First-principles data

GGA-PBEsol predicts that SnGe₄S₂Se₃(11-20) surface (R3m, #160) (7.8 Å film) has a mean distance to the nearest neighbour of 2.518 Å, a distance between the film's outermost nuclei of 6.147 Å and a shortest distance between two atoms of 2.412 Å. r²SCAN predicts that Pd₆Zn₂B(111) surface (Fm-3m, #225) (9.1 Å film) has a mean distance to the nearest neighbour of 2.189 Å, a distance between the film's outermost nuclei of 6.903 Å and a shortest distance between two atoms of 2.026 Å.